We ran r2SCAN+rVV10//rev-vdW-DF2 on the reaction ScI3* + H* → ScI2* + HI* on Al/Sc-terminated Al3Sc(111) (remark: the same calculation in rev-vdW-DF2 missed its lab check; no saddle, and the path may rise further; the top lies below the separated reactants or products) and found that its energy of the proposed path's top above the separately adsorbed reactants is 2.41 eV.
When an isolated system of one neutral cobalt atom and one neutral ruthenium atom (lowest electronic state found, relative to the separate atoms) is calculated with scalar-relativistic LDA (remark: not checked against measurements), the interaction energy (1.3 Å apart) is 16.42 eV, the interaction energy (1.4 Å apart) is 7.254 eV, the interaction energy (1.5 Å apart) is 1.931 eV, the interaction energy (1.6 Å apart) is -1.197 eV, the interaction energy (1.8 Å apart) is -4.307 eV and the interaction energy (2 Å apart) is -5.054 eV.
We ran r2SCAN+rVV10 on the reaction O-H* + In(acac)3 → O-In(acac)2* + Hacac (first ligand exchange) on bixbyite In2O3(111) with a bridging hydroxyl coverage of 3.4 OH/nm² (1.78 nm² cell) (remark: this method missed its lab check on barriers; crowded by its periodic images) and found that its activation barrier (from the adsorbed state) is 0.62 eV, its transition-state energy (relative to the separated reactants) is -1.41 eV and its reverse barrier (from the adsorbed products) is 0.25 eV.
When a free-standing (111) film of 8 cation layers cut from polar orthorhombic (Pca21) HfO2 (polar axis c, bare) is calculated with one-shot HSE06 on r2SCAN+rVV10 orbitals and geometries (remark: this method missed its lab check; the k-mesh can miss a band edge), the ionisation energy (from the bulk band edge, polarization's positive face) is 6.33 eV and the ionisation energy (from the bulk band edge, polarization's negative face) is 10.00 eV.
We ran LAK ΔSCF on r2SCAN geometries on the O atom (of those within 4 Å) whose 1s level changes most at an O vacancy (charge 0) in amorphous InGaO_x (In/Ga = 1/1) (remark: not checked against measurements; a learned potential made the glass; some sites may ionize in a larger cell; some sites aren't minima in HSE06; some sites include a lasting rearrangement of the glass) and found that its core-level O 1s binding-energy shift (relative to its element's mean in the defect-free film, mean over 16 sites) is -0.17 eV, its core-level O 1s binding-energy shift (relative to its element's mean in the defect-free film, lowest of 16 sites) is -0.93 eV, its core-level O 1s binding-energy shift (relative to its element's mean in the defect-free film, highest of 16 sites) is 1.20 eV and its scatter (1σ) of the core-level O 1s binding-energy shift (over 16 sites) is 0.49 eV.
When a surface Al atom (bonded to 5 O; 0.9 Å below the surface's top heavy atom) of bare amorphous Al2O3 substrate is calculated with PBEsol ΔSCF on r2SCAN+rVV10 geometries (remark: one small patch, and a learned potential made the glass), the core-level Al 2p3/2 binding-energy shift (relative to the substrate's own line) is -0.17 eV.
We ran r2SCAN+rVV10 on rutile-phase TiO2 containing 2 Ga in place of Ti and 1 vacant O site per 8 formula units (lowest arrangement found, (101) film clamped to the lattice of MoO2, space group P1) (remark: not checked against measurements; for one orientation of the dopants) and found that its share of O in the valence band edge is 0.97, its share of Ti in the conduction band edge is 0.87, its share of O in the conduction band edge is 0.07 and its share of Ga in the conduction band edge is 0.06.
When β-MgPd3 in Pm-3m ((111) top surface, current in that plane and perpendicular to [10-1], single crystal with fully diffuse surfaces) is calculated with r2SCAN + a Boltzmann size-effect model (remark: not checked against measurements; its bulk resistivity comes from a calculation that missed its lab check), the thin-film resistivity at 295 K (5 nm thick) is 18.5 μΩ cm, the thin-film resistivity at 295 K (10 nm thick) is 13.6 μΩ cm and the thin-film resistivity at 295 K (20 nm thick) is 11.0 μΩ cm.
When an O atom (bonded to 1 In and 2 Ga; 2.63 Å from the defect) at interstitial H (charge -1; as H on metal; nearest metals Zn at 1.7 Å, Ga at 1.7 Å, Zn at 2.8 Å, Zn at 2.9 Å and Ga at 3.1 Å) in amorphous In-Ga-Zn oxide (In:Ga:Zn = 5:1:3) is calculated with r2SCAN (remark: such values missed their lab check; a learned potential made the glass; usually not the lowest form at this charge; includes a lasting rearrangement of the glass), the quadrupole coupling C_Q of ¹⁷O is 4.75 MHz and the field-gradient asymmetry η is 0.24.
When a freestanding 1.36-nm-thick (110)-oriented thin film of cubic Ir in Fm-3m (10 atomic layers) is calculated with r2SCAN (remark: not checked against measurements), the excess energy over the bulk crystal (0 K) is 0.409 eV/atom and the excess energy per nominal surface area (0 K) is 3.12 J/m².
We ran HSE06-D3(BJ)//r2SCAN+rVV10 on the reaction MoCl5 → MoCl4* + Cl* at a full inhibitor layer of butanethiol (bound by BuSH + OH* → C4H9S* + H2O; 2.7 per nm²) on amorphous TiO2 with 4.1 OH per nm² (1.46 nm² cell) (remark: not checked against measurements; from a constrained structure, not a true saddle; one patch of a glass that a learned potential made) and found that its transition-state energy (relative to the separated reactants) is -0.83 eV, its activation barrier (from the adsorbed state) is 1.00 eV and its shift of the transition-state energy by the inhibitor (inhibited less uninhibited surface, each at its best site) is 0.74 eV.
When thermal ALD of Ru on Ru(0001) using Ru(acac)3 and N2H4 (doses: 10 Pa for 2 s then 100 Pa for 10 s, with 5 s purges, acac: acetylacetonate) is calculated with a mean-field microkinetic model on r2SCAN+rVV10//rev-vdW-DF2 (worse than guessing on published processes) (remark: this model missed its lab check; the model has no sink for the precursor's carbon, so any that stays limits growth; no sign that the precursor is stable), the highest temperature of the ALD window (scanned from 50 to 400 °C) is 400 °C.
When an N atom (bonded to 5 Ti at 2.07 to 2.25 Å; in the electrode's outer plane) in a stack of amorphous ZrO2 between TiN(001) electrodes with 5.2 more O per nm² is calculated with r2SCAN (remark: one small model of the interface), the Bader charge of N (ground state) is -1.66 e.
We ran r2SCAN+rVV10 on one Ir atom on free-standing monolayer 1H-WSe2 with O in place of one Se of the upper face (at its deepest site) and found that its height above the sheet's mid-plane is 1.28 Å, its Bader charge of Ir is -0.12 e, its Hirshfeld moment of Ir is 0.32 μB, its net spin moment is 1 μB, its shortest Ir-O distance is 1.96 Å and its shortest Ir-W distance is 2.26 Å.
When an isolated system of one neutral calcium atom and one neutral molybdenum atom (lowest electronic state found, the interaction energy over the bare nuclei's repulsion) is calculated with scalar-relativistic r2SCAN (remark: not checked against measurements), the screening function (2 Å apart) is 0.000267, the screening function (2.2 Å apart) is 0.000114, the screening function (2.4 Å apart) is 3.13e-05, the screening function (2.6 Å apart) is -1.15e-05 and the screening function (2.8 Å apart) is -0.000102.
We ran rev-vdW-DF2 on Mo(CH2CHCH)Cp(CO)2 adsorbed on Mo(110) and found that its C-H bond length within the adsorbate is 1.15 Å and its longest C-O bond length within the adsorbate is 1.36 Å.
When an O atom (neighbours Zn at 2.02 Å (which has 4 O), Zn at 2.03 Å (4 O), Zn at 2.10 Å (4 O), Zn at 2.14 Å (4 O), Zn at 2.29 Å (5 O); H at 2.13 Å; 2.13 Å from the defect) at interstitial H (charge 0; as H on metal; nearest metals Zn at 1.7 Å, Zn at 2.0 Å, Zn at 2.0 Å, Zn at 2.7 Å and Zn at 3.1 Å) in amorphous InZnO_x (In/Zn = 1/3) is calculated with HSE06 on r2SCAN geometries (remark: a learned potential made the glass; the structure isn't a minimum in HSE06; this form is never the stable one in HSE06), the net s spin on the atom (in its PAW sphere) is 0.007 electrons and the net p spin on the atom (in its PAW sphere) is 0.166 electrons.
We ran TASK on r2SCAN geometries on monoclinic β-Ga2O3 (C2/m) with 4.17% of the Ga atoms replaced by Sb (1.6×10²¹ cm⁻³) (periodic array of neutral dopants, site beside 6 O, at the undoped r2SCAN lattice, site symmetry m, no spin-orbit coupling) (remark: not checked against measurements; another form is close in energy, and other methods may prefer it) and found that its shift on doping of the lowest level into which the valence band edge splits is -0.074 eV, its spectral weight of the lowest level into which the valence band edge splits is 16 %, its shift on doping of the second-lowest level into which the valence band edge splits is -0.011 eV and its spectral weight of the second-lowest level into which the valence band edge splits is 76 %.
When interstitial O in zinc-blende SiGe in F-43m (an ordered alloy, charge 0, Cs symmetry, local vibrational mode: the 2nd highest of 2) is calculated with HSE06 at r2SCAN's lattice, the harmonic wavenumber (64-site cell, one k-point) is 503 cm-1.
We ran r2SCAN on a freestanding 0.98-nm-diameter nanowire oriented along the [110] direction of cubic RuAl in Pm-3m (24 atoms per repeat, as Al12Ru12) (remark: magnetic here, unlike the bulk, perhaps spuriously) and found that its density of states at the Fermi level is 0.648 states/(eV atom).
When the C-vacancy pair (C_O–V_O) in monoclinic ZrO2 (charge -1, spin 1/2, on the O site with 4 Zr at a mean 2.21 Å and the O site with 3 Zr at a mean 2.09 Å, about C1 symmetry, nucleus: O with 3 Zr at 2.05 to 2.16 Å, 3.6 Å from the atom with the most spin) is calculated with HSE06, the principal ¹⁷O hyperfine value (smallest in size) is -6.28 MHz, the principal ¹⁷O hyperfine value (middle in size) is -6.39 MHz, the principal ¹⁷O hyperfine value (largest in size) is -13.3 MHz and the core-polarization part of the isotropic ¹⁷O hyperfine coupling is 1.63 MHz.
When perovskite SrTiO3 with 1 Sr replaced by Ba in a supercell of 4 formula units ((111) film at 0% biaxial strain, space group Pm) is calculated with r2SCAN+rVV10 (remark: not checked against measurements; for one orientation of the dopants), the effective coordination number of Sr is 11.9, the largest displacement of Sr from its ideal site is 0.08 Å, the mean bond length of Ti is 1.952 Å, the shortest bond of Ti is 1.896 Å, the effective coordination number of Ti is 5.8 and the largest displacement of Ti from its ideal site is 0.11 Å.
We ran PBE0-D3(BJ)//ωB97X-D3(BJ) on the gas-phase dissociative electron attachment e⁻ + NEt → CH3CHN⁻ + H (parent molecule: ethylnitrene) (remark: not checked against measurements) and found that its thermochemical threshold energy at 0 K is 0.82 eV.
We ran B3LYP-D4/C-PCM on the first transition state of Y-O bond breaking in the aqueous etching of Y2O3 by HF (modeled with the Y(OH)2(H2O)-OY(OH)2(H2O) cluster) (3 further explicit waters, etchant at 1 mol/L, a path on which the metal first binds the new group; at this point: Y-F forms) and found that its Y-O distance (bond to the leaving group) is 2.251 Å, its magnitude of the imaginary frequency is 101 cm-1, its Y-F distance (forming bond) is 3.026 Å and its angle between the forming bond and the bond to the leaving group is 73 degrees.
When a single Ru adatom on Cu(100) with Al in a quarter of its top layer is calculated with transition-state theory on PBEsol with r2SCAN+rVV10's prefactor (remark: not checked against measurements; the added element's arrangement is assumed), the rate per path of hopping in the easiest direction (25 °C) is 0.00032 s⁻¹, the rate per path of hopping in the easiest direction (100 °C) is 0.53 s⁻¹, the rate per path of hopping in the easiest direction (250 °C) is 2500 s⁻¹ and the rate per path of hopping in the easiest direction (400 °C) is 270000 s⁻¹.
When gaseous HfCl3(NH2) is calculated with PBE0-D3(BJ), the Hf-Cl distance (centre to ligand) is 2.320 Å, the Hf-N distance (centre to ligand) is 1.981 Å, the intrinsic atomic orbital charge on the central Hf is 1.31 e and the Bader charge on the central Hf is 2.45 e.
When the removal of one surface atom as TiF(g) on F adsorbed on clean TiN(100), coverage 11.2 nm⁻² (0.71 nm² cell) is calculated with r2SCAN+rVV10 (remark: not checked against measurements; an upper bound; the slab may be too thin), the removal energy (at the easiest site found, with any ligands taken from the surface) is 7.53 eV.
We ran r2SCAN+rVV10 on layered hexagonal phase of AlN containing magnesium at 8.33% and titanium at 8.33% of the cation sites, constrained to stay flat (stress-free, one quasi-random Al40Mg4Ti4N48 cell) and found that its mean Bader charge of Al is 2.52 e, its mean Bader charge of Mg is 1.71 e, its mean Bader charge of Ti is 2.07 e and its mean Bader charge of N is -2.42 e.
We ran optB88-vdW//rev-vdW-DF2 on the reaction SiH2F* → SiHF* + H* on Ni/Si-terminated NiSi(111) (remark: not checked against measurements) and found that its reaction energy (each species adsorbed separately) is -0.48 eV.
We ran rev-vdW-DF2 on the (110) surface of cubic PdAl in P213 (outer planes as cut: Pd/AlPd/Al/Al at depths of 0.0/0.7/1.4/1.8 Å) (remark: not checked against measurements) and found that its surface energy is 1.92 J/m².
When an In interstitial defect in MgO (in the lowest form on its migration path) is calculated with r2SCAN (remark: a rival form or path lies close; not checked against measurements), the relaxation volume (charge +1, Fermi level at the valence band top) is 38.3 Å³ and the relaxation volume (charge +1, Fermi level at the conduction band bottom) is 48.1 Å³.
We ran HSE06 on a Bi-vacancy complex (Bi_Ge–V_Ge) in Ge (net spin 1 μB at charge 0 and 2 μB at charge -1) (remark: the spin is unsure; depends on the cell's size) and found that its transition level above valence band (0/-1) is 0.18 eV and its transition level below conduction band (0/-1) is 0.62 eV.